Relaxed structures from a DFT study of Zn on Hf's site near the interface of amorphous HfO2 on amorphous InGa3Zn2O8

They can include metastable forms and reference structures, such as a clean host or a free molecule. Learned potentials proposed many of the starting structures, and made any amorphous part.

A periodic cell (Ga60Hf79In20O320Zn41, charge +1, net moment 1 μB), relaxed in HSE06:
520
Lattice="11 11 0 -11 11 0 0 0 25.96" pbc="T T T"
O -4.743 8.388 0.015
O 6.196 8.478 0.008
O 8.312 12.477 0.011
Ga 0.892 15.711 0.113
Ga 0.869 4.889 0.18
O 0.708 1.37 0.402
O 0.836 12.303 0.398
Ga -9.203 9.317 0.556
Ga 1.723 9.476 0.587
O 4.48 5.848 0.683
O -6.749 10.995 0.66
O 4.257 11.032 0.672
O 4.512 16.741 0.72
O 3.32 8.524 0.819
O 0.543 18.992 0.808
O -0.71 5.906 0.94
O -7.551 8.455 0.895
O -0.727 16.75 0.89
O 0.321 8.266 0.954
Zn -6.245 12.906 0.981
Zn 4.778 12.877 0.994
In -1.298 13.47 1.113
In -1.197 2.484 1.161
O -3.307 9.98 1.287
O 7.766 9.95 1.274
O 1.841 16.422 1.596
O 1.81 5.562 1.651
O -3.826 5.857 1.721
Zn 7.068 7.969 1.74
Zn 7.335 11.849 1.664
Zn -3.718 11.853 1.688
O -3.829 16.853 1.677
Zn -3.967 7.976 1.804
In -1.193 20.803 1.83
In -1.252 9.772 1.869
O -9.964 10.336 1.933
Ga -6.52 9.778 2.091
Ga 4.508 9.825 2.051
O 1.085 10.438 2.051
O -4.78 13.614 2.13
O 6.227 13.643 2.146
Zn -5.287 15.587 2.07
Zn 5.714 15.571 2.079
Ga -9.576 12.28 2.156
O -7.836 13.035 2.198
Ga 0.538 17.691 2.21
Ga 0.503 6.821 2.277
Ga 1.478 12.297 2.266
O 3.195 13.059 2.259
O -1.979 18.745 2.32
O 0.615 3.043 2.413
In 3.471 6.789 2.385
O -2.064 7.775 2.401
O -1.63 11.851 2.448
O 0.555 13.962 2.361
In 3.476 17.757 2.426
O 9.383 11.859 2.491
Ga -2.11 16.619 2.514
O -2.057 3.774 2.601
Ga -2.12 5.664 2.577
O -2.124 14.728 2.56
Zn 2.611 3.855 2.704
Zn 2.662 14.868 2.692
O 5.191 8.11 2.807
O -5.8 8.079 2.867
O -5.247 11.046 2.98
O 5.828 11.076 2.957
O 1.759 7.878 3.113
O 1.728 18.794 3.108
O 4.224 4.934 3.331
O 4.243 15.945 3.376
O -7.681 10.154 3.468
O 3.411 10.188 3.506
O -0.391 16.752 3.501
O -0.4 5.834 3.555
Zn -3.468 13.857 3.63
Zn 7.556 13.895 3.609
Ga -9.503 9.606 3.716
Zn -6.965 12.001 3.714
Zn 4.139 12.033 3.742
Ga 1.599 9.663 3.754
Ga 0.149 4.098 3.895
Ga 0.161 15.034 3.864
O -0.777 9.648 4.002
O -0.695 20.611 3.965
O -9.827 11.738 4.069
O 1.187 11.767 4.16
O -2.802 6.051 4.349
O -2.791 17.03 4.29
In -2.003 7.979 4.545
Ga -4.28 10.647 4.468
Ga 6.768 10.643 4.452
In -0.918 11.772 4.512
In 10.095 11.786 4.506
O 1.899 15.261 4.531
In -1.964 18.946 4.472
O 1.896 4.314 4.556
O 7.079 8.87 4.634
Ga -5.599 7.862 4.725
Ga 5.405 7.888 4.675
O -3.956 8.884 4.707
O 3.484 6.924 4.868
O -2.994 11.963 4.929
O 3.462 17.903 4.901
O -0.728 2.962 5.043
O 8.041 11.945 4.954
O -0.749 13.947 5.029
Ga 3.468 5.081 5.137
O -4.421 14.578 5.085
O 6.618 14.563 5.105
Ga 3.452 16.059 5.161
O -7.328 12.951 5.287
O 3.709 12.966 5.309
Ga -3.79 16.199 5.54
Ga -3.789 5.191 5.58
O 1.603 9.275 5.585
O 1.59 20.27 5.57
O -5.115 6.43 5.731
O 5.904 6.458 5.684
O -5.149 11.236 5.977
O 5.877 11.219 5.959
In -9.107 12.235 6.019
Ga 2.766 8.017 6.141
In 1.925 12.28 6.058
Ga 2.747 19.021 6.148
Zn -5.951 13.912 6.171
Zn 5.081 13.924 6.188
O 4.57 8.695 6.335
O -6.446 8.688 6.354
O -1.293 18.897 6.438
O -1.282 7.909 6.484
O -0.194 0.314 6.555
O -0.206 11.327 6.581
Zn 0.011 9.326 6.698
Zn -0.004 20.308 6.679
Ga -0.548 3.394 6.81
O 4.073 4.55 6.819
Ga -3.574 12.101 6.757
Ga 7.445 12.086 6.761
Ga -0.563 14.402 6.796
O 4.058 15.533 6.838
Ga -6.271 10.375 7.117
Ga 4.741 10.379 7.101
O 1.051 2.625 7.323
O -0.46 5.139 7.301
O -3.057 5.185 7.296
O 1.043 13.66 7.332
O -0.472 16.148 7.28
O -3.071 16.19 7.264
Zn -5.354 7.234 7.425
Zn 5.661 7.231 7.393
O -7.991 10.986 7.383
O 3.027 11 7.394
O -1.905 2.319 7.578
Ga -1.874 6.604 7.632
O -4.691 13.324 7.569
O -1.924 13.335 7.566
O 6.325 13.308 7.577
Ga -1.889 17.611 7.609
O 2.051 7.418 7.715
O 2.03 18.427 7.724
O -2.717 10.768 7.789
O 8.306 10.753 7.788
O -3.61 7.643 8.241
O 7.397 7.645 8.23
Ga 9.912 11.638 8.197
Ga -1.113 11.658 8.196
Zn 0.93 5.888 8.28
Zn 0.911 16.89 8.278
O -5.237 10.39 8.617
O 5.776 10.398 8.602
In -3.306 3.594 8.68
O 0.422 9.791 8.672
In -3.32 14.611 8.671
O 0.396 20.803 8.663
Ga 4.211 4.674 8.759
Ga 4.21 15.666 8.774
O -6.465 6.646 8.899
O 4.549 6.66 8.877
Ga -3.56 9.412 8.856
Ga 7.441 9.412 8.851
Ga -8.809 10.329 8.901
Ga 2.204 10.339 8.91
Zn 1.785 2.648 9.022
Zn 1.77 13.664 9.039
O -7.227 13.882 9.149
O -0.8 6.888 9.221
Zn -5.536 12.548 9.187
Zn 5.471 12.528 9.185
O 3.767 13.877 9.159
O -0.812 17.89 9.208
Ga 2.855 7.388 9.452
Ga 2.841 18.383 9.456
O 2.379 5.462 9.601
O -7.554 9.17 9.587
O 3.456 9.175 9.592
O -4.99 15.637 9.562
O 6.017 15.629 9.566
O 2.353 16.461 9.601
Ga -0.274 8.682 10.012
O -9.046 11.769 9.974
O 1.952 11.78 9.981
O -1.106 11.991 10.028
O 9.905 11.987 10.032
Ga -0.285 19.681 10.009
O -2.052 9.315 10.122
O 8.942 9.317 10.127
O 7.181 13.044 10.09
O -3.827 13.062 10.092
In -4.672 6.639 10.186
In 6.319 6.644 10.181
O -2.128 4.152 10.449
O -2.137 15.16 10.439
O -4.573 8.832 10.485
O 6.421 8.832 10.479
O 1.341 7.822 10.608
O 1.325 18.823 10.608
Ga -1.444 5.863 10.686
Ga -6.137 9.888 10.664
Ga 4.864 9.884 10.678
Ga -1.451 16.865 10.68
O 1.13 3.142 10.761
O -6.174 11.709 10.777
O 4.827 11.703 10.779
O 1.108 14.149 10.774
Ga -2.698 11.945 11.011
Ga 8.311 11.929 11.012
Zn -10.519 11.436 11.13
Zn 0.472 11.447 11.128
O -2.854 6.851 11.177
In -7.691 12.993 11.21
In 3.315 12.995 11.213
O -2.86 17.855 11.172
Ga 1.849 4.801 11.399
Ga 1.832 15.809 11.399
Zn 7.247 14.469 11.548
Zn -3.754 14.488 11.558
O 3.535 4.01 11.706
O -0.017 5.32 11.69
Ga -3.044 8.807 11.675
Ga 7.947 8.802 11.676
O 3.517 15.018 11.697
O -0.035 16.324 11.706
O -5.904 6.667 11.866
O 5.088 6.663 11.865
O 0.09 9.6 11.853
O 0.084 20.594 11.858
In -0.715 3.142 12.023
In -0.719 14.148 12.048
O -3.296 10.691 12.208
O 7.693 10.681 12.206
O -6.478 9.374 12.378
O 4.526 9.37 12.392
Ga 4.733 5.048 12.529
Ga 1.132 8.031 12.492
O -2.633 13.108 12.501
O 8.363 13.094 12.502
Ga 4.719 16.055 12.516
Ga 1.128 19.033 12.498
O -0.013 1.286 12.813
O 2.112 6.318 12.828
O -0.004 12.292 12.822
O 2.105 17.319 12.825
O -8.185 11.953 12.934
O 2.835 11.966 12.946
O -4.76 15.121 12.985
O 6.21 15.09 12.953
Zn 5.692 8.045 13.181
Zn -5.303 8.061 13.175
O 1.278 3.714 13.339
O -0.408 7.399 13.406
O -3.397 8.25 13.367
O 7.595 8.245 13.368
O 1.279 14.71 13.366
O -0.405 18.402 13.43
Zn -0.624 10.417 13.458
Zn 10.387 10.414 13.467
Zn -7.545 10.221 13.618
Zn 3.453 10.226 13.62
O -1.289 4.194 13.802
O -1.289 15.197 13.832
Hf 0.256 5.516 13.865
Hf 0.259 16.514 13.883
Hf 1.549 1.936 14.101
O 2.105 8.611 14.059
Hf -3.582 11.808 14.086
Hf 7.415 11.794 14.079
Hf 1.559 12.927 14.12
O 2.107 19.615 14.057
O 4.308 5.234 14.379
O 4.31 16.235 14.367
Zn -2.097 7.428 14.522
Zn -2.078 18.466 14.526
Hf 3.178 6.909 14.704
O -2.074 10.685 14.728
O 8.925 10.676 14.725
O -5.275 13.034 14.721
O 5.718 13.002 14.725
Hf 3.186 17.92 14.702
O -6.078 7.941 14.956
O 4.929 7.92 14.97
O 0.543 10.806 15.047
Hf 5.759 15.004 15.007
O -10.469 10.796 15.07
Hf -5.242 15.023 15.051
O -4.882 10.627 15.262
O 6.133 10.607 15.288
O -2.529 13.134 15.34
O 8.461 13.121 15.331
O 1.661 5.67 15.366
O 1.673 16.678 15.37
O -7.694 10.57 15.523
O 3.307 10.555 15.527
O -7.997 13.421 15.515
O -3.651 5.048 15.552
O -0.921 5.935 15.611
O 3.026 13.376 15.567
O -3.654 16.055 15.617
O -0.902 16.93 15.641
O 0.367 2.207 15.748
Hf -1.849 4.067 15.798
O 0.401 13.2 15.777
Hf -1.849 15.08 15.829
Hf 1.565 9.442 16.123
Hf -9.414 9.454 16.147
Hf 9.933 11.838 16.103
Hf -1.054 11.851 16.102
Hf 4.611 11.943 16.13
Hf -6.409 11.99 16.108
O -3.078 7.844 16.163
O -3.03 18.88 16.165
Hf 6.169 8.829 16.412
Hf -4.846 8.871 16.414
O 2.704 7.664 16.593
O 2.711 18.676 16.595
O -0.012 8.104 16.685
O 0.004 19.103 16.725
O -5.584 14.961 17.044
O 5.43 14.982 16.996
O -0.047 4.113 17.068
Hf 0.678 6.199 17.075
O -0.023 15.098 17.094
Hf 0.696 17.19 17.084
Hf 1.806 2.974 17.155
Hf 1.837 13.961 17.191
O -5.534 7.205 17.538
O -0.883 10.38 17.483
O 10.096 10.378 17.51
O 5.488 7.192 17.572
O -5.076 12.212 17.612
O 5.991 12.238 17.622
O -2.568 4.28 17.7
Hf -4.13 5.676 17.737
Hf -1.871 8.498 17.712
O -2.555 15.275 17.744
Hf -4.152 16.61 17.822
Hf -1.838 19.469 17.751
O -1.497 1.832 17.881
O -6.057 9.715 17.925
O -3.51 9.708 17.868
O 4.944 9.738 17.886
O 7.505 9.678 17.898
O 2.152 10.046 17.881
O -8.83 10.081 17.892
O -1.471 12.83 17.879
O -7.525 12.883 17.903
O 2.171 4.814 18.011
O 3.566 12.863 17.989
O 2.198 15.818 18.011
Hf -7.322 8.084 18.428
Hf 3.665 8.086 18.427
O 1.014 1.73 18.544
O 1.08 12.702 18.551
O -2.755 6.859 18.666
O -2.757 17.838 18.703
Hf -5.742 13.834 18.805
Hf 5.352 13.93 18.752
Hf -0.966 3.654 18.9
O -0.259 5.76 18.906
Hf -0.956 14.643 18.921
O -0.252 16.762 18.919
O 1.638 7.494 18.97
O 1.655 18.503 18.982
Hf 6.483 10.956 19.128
Hf -4.618 10.928 19.199
Hf -0.957 11.402 19.242
Hf 10.109 11.436 19.239
Hf 2.659 11.424 19.313
Hf -8.334 11.49 19.325
O 6.067 15.835 19.357
O -0.882 8.449 19.518
O -4.907 15.741 19.45
O -0.867 19.428 19.574
O 3.827 6.463 19.677
O 3.828 17.454 19.663
O -4.105 13.096 19.799
O 6.92 13.115 19.804
Hf 1.763 5.613 19.91
Hf 1.781 16.613 19.91
O 4.688 11.751 20.043
O -6.388 11.934 19.99
O -7.754 9.413 20.099
O 3.197 9.392 20.087
O -2.668 10.798 20.102
O 8.376 10.796 20.144
O -10.216 10.764 20.175
O 0.756 10.79 20.194
O 0.715 3.887 20.309
O -2.157 4.53 20.262
O 0.762 14.865 20.27
O -2.117 15.522 20.334
Hf -1.564 6.503 20.432
O -1.099 13.062 20.422
O -6.816 14.446 20.448
O 4.295 14.398 20.43
O -1.145 2.079 20.465
Hf 0.922 8.758 20.494
Hf -1.533 17.498 20.462
Hf 0.986 19.753 20.52
O -4.889 9.737 20.904
O 6.079 9.684 20.855
O -8.658 12.618 21.131
O 2.46 12.558 21.099
Hf 4.753 16.334 21.15
Hf 4.715 5.319 21.191
O 0.383 6.791 21.253
O -2.976 7.675 21.303
Hf 7.639 14.247 21.318
Hf -3.466 14.294 21.276
O 0.415 17.758 21.269
O -2.924 18.701 21.335
Hf 0.632 13.214 21.442
Hf 0.543 2.301 21.558
O 2.633 5.603 21.736
O 2.671 16.549 21.722
Hf -2.933 9.621 21.787
Hf 8.28 9.635 21.845
O -4.353 4.91 21.944
Hf 4.252 8.941 21.921
Hf -6.633 9.044 21.868
O -0.779 9.411 21.93
O -5.727 7.169 22.008
O 5.259 7.198 22.021
Hf -6.818 13.019 22.017
Hf 4.277 13.043 22.036
O -4.383 15.954 21.998
O -0.643 20.445 21.968
O 2.228 8.434 22.14
O 4.628 10.953 22.147
O 2.295 19.394 22.143
O -1.869 5.724 22.475
O -6.783 10.967 22.527
O -4.812 13.184 22.519
O 6.283 13.185 22.545
O -1.871 16.731 22.605
Hf -3.776 6.674 22.938
O -2.331 13.768 22.876
O -6.781 14.998 22.914
O 4.261 14.973 22.904
O -2.242 2.809 22.951
Hf -3.763 17.717 22.989
O 0.499 3.508 23.131
Hf 1.575 6.754 23.067
O 0.392 11.889 23.108
O 0.587 14.361 23.07
Hf 1.642 17.712 23.065
O 0.459 0.956 23.263
O -3.884 8.715 23.449
O 7.139 8.786 23.393
O 8.807 10.695 23.528
O -2.407 10.768 23.454
Hf -0.422 10.158 23.735
Hf -1.242 15.219 23.777
Hf -0.191 21.119 23.813
Hf -1.322 4.398 23.866
O 3.292 12.506 23.864
O 0.389 8.256 24.036
O -6.744 8.928 24.014
O 4.171 9.102 23.969
O -7.833 12.71 24.039
O 0.364 19.128 23.967
O 3.091 6.425 24.347
Hf -3.915 13.255 24.411
O 3.098 17.329 24.409
O 0.29 5.823 24.506
O -5.205 5.978 24.459
O 5.773 6.058 24.456
Hf 1.442 12.952 24.546
Hf 7.161 13.249 24.46
O 0.305 16.693 24.48
Hf -7.083 10.865 24.562
Hf 1.285 2.232 24.684
O -2.538 6.69 24.721
Zn 4.363 10.956 24.656
O -4.948 11.356 24.712
Hf 4.159 4.58 24.791
O 6.323 11.346 24.753
Hf 4.164 15.475 24.789
O -2.65 17.923 24.825
O -9.119 10.242 24.94
O -2.972 4.043 24.995
O -2.917 15.024 24.96
Hf -3.553 9.929 25.115
Hf 7.584 9.861 25.116
O 1.332 10.581 25.119
Hf -6.382 7.453 25.34
Hf 4.548 7.612 25.291
Hf -0.825 7.398 25.406
O -1.506 9.399 25.435
O 5.437 14.008 25.407
O -5.567 14.085 25.416
O 2.37 14.691 25.384
Hf -0.788 18.291 25.387
O -0.31 3.533 25.546
O 2.347 3.887 25.456
O -0.274 14.319 25.484
O -1.275 20.422 25.536
Zn -3.772 5.569 25.813
Zn -3.763 16.557 25.759
O -2.795 12.387 25.89
